Computed values

a Si dangling bond (backed by three C) with Sb in place of the Si near the interface of nitrided SiO2 on the polar faces of 4H-SiC (0.7 Å into the 4H-SiC from interface 1, the Si face, (0001), of 4H-SiC against nitrided SiO2) was studied in HSE06 (remark: one site in one model; not checked against measurements), where its passivation reaction energy (negative if exothermic) exchanging atoms with rhombohedral Sb and Si (Fermi level at mid-gap of 4H-SiC) equals 0.46 eV. an O vacancy near the interface of HfO2 on In-terminated InP(001) (3.3 Å into the amorphous HfO2 from interface 1, the upper cation-terminated (001) face of InP against HfO2, at a site bonded to 4 Hf) was studied in HSE06 (remark: one site in one model; shallow levels aren't counted; a lower structure may be missing), where its stable charge across the gap of InP equals 2 e. Mo-on-Al substitution near the interface between an amorphous Al2O3 overlayer and a MoS2 monolayer (a-Al2O3 side, 2.3 Å from interface 1, site with 4 O nearest neighbors) was studied in HISS (remark: one site in one model; includes a wider rearrangement of the stack; not converged with the cell's size; the same calculation in HSE06 missed its lab check), where its transition level above valence band of monolayer MoS2 (+3/+2) equals 0.35 eV and its transition level above valence band of monolayer MoS2 (+2/+1) equals 0.90 eV. Within PBE0-D3(BJ) on r²SCAN+rVV10 geometries, the reaction La-O + HCl → La-Cl + H-O of one molecule with one La-O bond in glassy La2Si2O7 (one typical site: 2.46 Å bond, attacked La with 6 O neighbors, leaving O with 1 Si and 2 La neighbors, angles to the bond 120° and 132°) (remark: the same calculation in r2SCAN+rVV10 missed its lab check on reaction energies; a learned potential made the glass; other bonds change too; the search is unsure in glasses with a metal; the molecule falls apart with no barrier) is found to have a reaction energy (from the free gas and the empty glass, negative if favourable) of 0.01 eV. parallel bilayer GaSe sliding from the AbbA BccB to the AbbA CaaC configuration (+4% equibiaxial strain, bottom-up stacking notation, uppercase anions) was studied in r²SCAN+rVV10 (remark: not checked against measurements), where its 2D elastic constant C11 of one layer equals 61.0 N/m and its 2D elastic constant C12 of one layer equals 10.8 N/m. an O vacancy with 2 La substituting for 2 neighboring Hf near the a-HfO2/a-SiO2 interface (1.2 Å into the a-HfO2 from interface 1) was studied in HISS (remark: one site in one model; the glass itself may hold the carrier; the same calculation in HSE06 missed its lab check), where its transition level above valence band of amorphous HfO2 (-1/-2) equals 6.20 eV. Within r²SCAN+rVV10 on rescaled r²SCAN geometries, interstitial He in Ti2AlC (space group P63/mmc) (most stable site, He next to 2 Ti and 3 Al, He taken from He gas) (remark: not checked against measurements) is found to have a solution energy (without zero-point energy) of 2.45 eV and a solution energy (with zero-point energy from r2SCAN) of 2.52 eV. Within HSE06 ΔSCF on r²SCAN+rVV10 geometries, a surface Hf atom (bonded to 6 O, and to O of the adsorbate; 1.8 Å below the adsorbate-free surface's top heavy atom) beside intact adsorbed COS on (-111)-oriented monoclinic HfO2 after surface hydroxylation (2.3 × 10¹⁴ terminal and 2.3 × 10¹⁴ bridging OH groups/cm²) (adsorbed at a surface density of 0.76 × 10¹⁴ per cm²) (remark: its lab check passed, but had no case like this; its calibration, in a metal, may not carry over; at best metastable, as a reacted form is lower; less sure for a transition metal in a compound) is found to have a core-level Hf 4f7/2 binding energy (from the vacuum level of the adsorbate-free surface, calibrated to one measured line) of 21.62 eV. the aqueous cleavage of the Si-O bond of SiF-O at a corner of the prism Si6O9, on the edge between its two triangles, whose other corners bear H (a cluster model of SiO2) by acid hydrolysis with H3O⁺ (3 further explicit waters, etchant at 1 mol/L, associative path) was studied in ωB97M-V/C-PCM//B3LYP-D4 (remark: this method missed its lab check; a structure keeps a stray imaginary mode; probably too high, as the hydronium must stay beside the bond), where its Gibbs energy barrier at 25 °C (largest rise from the reactants or any minimum reached first) equals 110.8 kJ/mol and its log10 of the Eyring rate per bond in s⁻¹ (25 °C, 1 mol/L of etchant) equals -6.6. An F atom (bonded to C; 3.6 Å above the adsorbate-free surface's top heavy atom; one of 3 alike) of intact adsorbed hexafluoroacetylacetone (enol) on clean (110) surface of GaAs (adsorbed at a surface density of 0.74 × 10¹⁴ per cm²) was studied in HSE06 ΔSCF on r²SCAN+rVV10 geometries (remark: its lab check passed, but had no case like this), where its core-level F 1s binding energy (from the vacuum level of the adsorbate-free surface, calibrated to one measured line) equals 692.27 eV. Within HSE06, an O vacancy with added Se near the interface of amorphous SiO2 on amorphous InGaZnO4 (1.3 Å into the amorphous InGaZnO4 from interface 1) (remark: one site in one model; the glass itself may hold the carrier; includes a wider rearrangement of the stack; this method missed its lab check) is found to have a transition level above valence band of amorphous InGaZnO4 (+2/0) of 2.04 eV. Within HSE06 ΔSCF on r²SCAN+rVV10 geometries, a C atom (bonded to 2 H, O and C; one of 5 alike) of intact adsorbed Ta(OEt)5 on hydroxylated α-Al2O3(0001) slab carrying 15.3 bridging OH groups per square nanometer of surface (adsorbed at a surface density of 0.73 × 10¹⁴ per cm²) (remark: its lab check passed, but had no case like this) is found to have a core-level C 1s binding energy (from the vacuum level of the adsorbate-free surface, calibrated to one measured line) of 290.75 eV. the formation of atomic Cu and SiCl3I from CuI and SiCl3 by gas-phase abstraction was studied in CCSD(T)//ωB97X-D3(BJ) (remark: the same calculation in ωB97M-V missed its lab check on transition metals' reaction enthalpies), where its reaction enthalpy at 298 K equals -28.5 kJ/mol. Within r2SCAN, a freestanding nanowire (growth direction [010], diameter 0.81 nm) of dinickel silicide (space group Pnma) (wire stoichiometry Ni12Si6, 18-atom 1D unit cell, axial current, 300 K, resolved by projection on spheres around the atoms) (remark: partly reconstructed from the ideal cut) is found to have a share of the ballistic conductance (on the undercoordinated atoms) of 81.0 %. Within r²SCAN+rVV10//rev-vdW-DF2, gaseous Os2(C5Me5)2H4 in the saturated vapor over solid Os2(C5Me5)2H4 (molecular solid, P2/c, 2 f.u. per primitive cell) (remark: the same calculation in rev-vdW-DF2 missed its lab check on differences between like compounds; melting and decomposition are ignored; a very soft mode may overstate the entropy and pressure) is found to have a mole fraction (at the temperature where the vapor pressure is 1 Torr) of 1. Hf0.5Zr0.5O2:(Mg,W) in the polar Pca2₁ phase, on 6.25% and 6.25% of cation sites respectively (zero stress, single Hf14Zr14Mg2W2O64 SQS cell, homogeneous polarization switching with polar and spacer layers interchanged) was studied in HSE06 on r²SCAN+rVV10 geometries (remark: not checked against measurements; may be too low, as this method's own top may lie elsewhere; another path to the same state is lower), where its switching barrier equals 28.4 meV per formula unit.